Computed values

PBEsol ΔSCF on r2SCAN+rVV10 geometries gives a surface Y atom (bonded to 5 O, and to O of the adsorbate; 1.5 Å below the adsorbate-free surface's top heavy atom) beside reacted acetylacetone (enol) (split into C5H7O2 (on Y) and H (on O)) on (111) facet of Y₂O₃ in the bixbyite structure, hydroxylated to 3.1 bridging OH per nm² (surface concentration Γ = 0.52 nm⁻²) (remark: its lab check passed, but had no case like this; other products may be lower; less sure for a transition metal in a compound) a core-level Y 3d5/2 binding-energy shift (relative to the substrate's own line) of 0.37 eV.